First-principles data

## W₂TiMoTe₈ (P6̄m2), neutral molybdenum on the tellurium site (site 2 of 4), 36-atom cell
r2SCAN+rVV10+SOC results
electronic DOS in a window of about ±0.4 eV centered on the Fermi energy: 0.290 states/eV per atom

## CaPt4Ag (F-43m)
mBEEF results
remark: doubtful
electronic DOS in a window of about ±0.4 eV centered on the Fermi energy: 0.488 states/eV per atom

## Al₂Se₅ (C2/m), neutral vacant aluminum site, 42-atom cell
optB88-vdW results
remark: doubtful: the moment doesn't fit the electron count, so bands are partly filled on this k-mesh
calculated width of the largest electronic gap close to EF: 1.117 eV
calculated occupied-unoccupied gap: 0.000 eV

## Ga₃Al₃P₂As₄ (Pm)
DFT (r2SCAN) results
calculated width of the largest electronic gap close to EF: 1.595 eV
calculated occupied-unoccupied gap: 1.595 eV

## tetragonal lead titanate, platinum replacing titanium, 1 in 6
DFT (r2SCAN) results
lattice parameter along the a axis: 3.904 Å
unit cell dimension c: 4.175 Å
average bond length at the dopant site (5 nearest neighbors): 1.997 Å
ΔV/V (per-atom volumes): -3.920 %

## Zr₄RuRh (P4/mmm), (101) surface, 9.4 Å film
optB88-vdW results
remark: doubtful: it includes the strain energy of another functional's geometry
surface energy per unit area: 2.09 J/m²

## V₆PtNi (Pm3̄), neutral nickel on the platinum site, 32-atom cell, from the pure elements
hybrid DFT (HSE06) results
remark: doubtful: it includes the strain energy of another functional's geometry
formation energy E_f: 1.72 eV

## RbAuSeS₂ (C2/c), (110) surface, 10.9 Å film
hybrid DFT (HSE06) results
calculated bandgap energy: 2.72 eV

## AgNCO (P2₁/m), cobalt replacing silver, 1 in 8
HSE06+D3(BJ) results
calculated width of the largest electronic gap close to EF: 3.200 eV
calculated occupied-unoccupied gap: 3.200 eV
cell spin magnetic moment: 2 μB
largest single-site spin moment (m_max): 1.875 μB

## Ti5In4Al (P4/mmm), (110) surface, 8.3 Å film
r2SCAN+rVV10 results
remark: doubtful: it includes the strain energy of another functional's geometry
surface energy per unit area: 1.65 J/m²

## Mg2Co2Ge (C2/m), Zn substituting for Ge, 1 in 6
DFT-PBEsol results
lattice parameter along the a axis: 8.340 Å
b-axis length: 8.339 Å
unit cell dimension c: 4.171 Å
average bond length at the dopant site (4 nearest neighbors): 2.384 Å
ΔV/V (per-atom volumes): -0.038 %

## MgPt₅Pd₂ (I4/mmm)
BEEF-vdW results
remark: doubtful: it includes the strain energy of another functional's geometry
heat of formation: -0.30 eV atom⁻¹

## Ti₃N (R3̄c), (101̄0) surface, 7.3 Å film
DFT (LDA) results
calculated bandgap energy: 0.00 eV

## Hg₄N₂ICl (P6₃/mmc)
PET-OMat-S (machine-learned potential) results
mean atomic volume: 28.8 Å3/atom

## Ti3Cu4Si4 (Immm)
DFT (r2SCAN) results
heat of formation: -0.45 eV atom⁻¹

## YRhZn₂Cd₂ (Imm2)
PET-OMat-S (machine-learned potential) results
mean atomic volume: 18.5 Å3/atom

## VCuAl (P4/nmm)
DFT (r2SCAN) results
mean atomic volume: 13.2 Å3/atom

## zirconium monogermanide (Cmcm), (010) surface, 5.0 Å film
GAM results
electronic DOS in a window of about ±0.2 eV centered on the Fermi energy: 0.521 states/eV per atom

## Mg₂CuGaS₄ (I4̄2m), platinum replacing copper, 1 in 5
DFT (r2SCAN) results
lattice parameter along the a axis: 5.552 Å
unit cell dimension c: 10.75 Å
average bond length at the dopant site (4 nearest neighbors): 2.423 Å
ΔV/V (per-atom volumes): 0.568 %

## magnesium indium selenide (I4̄), mercury replacing indium (site 1 of 2), 1 in 10
LAK results
remark: doubtful: it includes the strain energy of another functional's geometry
substitutional energy: 3.05 eV

## AgC2N3 (Pnma), Mo substituting for Ag, 1 in 8
SCAN+rVV10 results
remark: doubtful: differences from other cells or methods may come from unequal k-meshes, smearings or other settings
largest single-site spin moment (m_max): 3.386 μB

## In₅AlP₄As₂ (Pm), germanium replacing phosphorus (site 3 of 4), 1 in 16
DFT (r2SCAN) results
lattice parameter along the a axis: 5.940 Å
b-axis length: 4.166 Å
unit cell dimension c: 12.49 Å
average bond length at the dopant site (4 nearest neighbors): 2.578 Å
ΔV/V (per-atom volumes): 0.475 %

## Rb₂MgMnF₆ (Fm3̄m), neutral vacant magnesium site, 40-atom cell
DFT (r2SCAN) results
calculated width of the largest electronic gap close to EF: 2.231 eV
calculated occupied-unoccupied gap: 0.000 eV

## SrMg₂F₆ (P3̄1m)
DFT-PBEsol results
calculated width of the largest electronic gap close to EF: 7.030 eV
calculated occupied-unoccupied gap: 7.030 eV

## Ni₅Cu₃In₄ (P2/m)
DFT (r2SCAN) results
lattice parameter along the a axis: 5.250 Å
b-axis length: 4.129 Å
unit cell dimension c: 7.736 Å

## Sc2ZrO (Cmmm), neutral Xe interstitial, 36-atom cell
HISS results
electronic DOS in a window of about ±0.4 eV centered on the Fermi energy: 0.479 states/eV per atom

## Sc₂In₁₀CN₁₁ (P1)
r2SCAN+rVV10 results
largest single-site spin moment (m_max): 0.590 μB

## InGeTe₃ (P2₁/m), (010) surface, 6.4 Å film
DFT-PBEsol results
remark: doubtful
electronic DOS in a window of about ±0.2 eV centered on the Fermi energy: 0.483 states/eV per atom

## AgHg₂GaSe₄ (Ama2)
PET-OMat-S (machine-learned potential) results
mean atomic volume: 28.2 Å3/atom

## Ca₃Pt₂Rh₂Ge₄ (Immm), neutral rhodium on the germanium site (3-fold site), 33-atom cell, from the pure elements
r2SCAN+SOC results
remark: doubtful: it includes the strain energy of another functional's geometry
formation energy E_f: 0.96 eV

## Al₅AsTe₃Se (Imm2)
DFT (r2SCAN) results
remark: doubtful: the cell and its end members may not have kept one structure
Al₅AsSe₄–Al₅AsTe₄ mixing energy (Immm endmembers as reference): 11.65 meV per atom

## Mg₂VI₆ (P1̄), bromine replacing iodine (next to 3 Mg), 1 in 24
r2SCAN+D3(BJ) results
cell spin magnetic moment: 12 μB
largest single-site spin moment (m_max): 2.792 μB